First-principles data

Crystal; Case; Theory; Remark; E_ads (negative if bound) [eV]; Adsorption energy difference from the bare surface (positive if weaker) [eV]
Ru(acac)3 adsorbed on Ru(0001) precovered with 7.5 H per nm²; 1.59 nm² cell, acac: acetylacetonate; r2SCAN+rVV10//rev-vdW-DF2; the same calculation in rev-vdW-DF2 missed its lab check on clean surfaces; -3.33; 0.47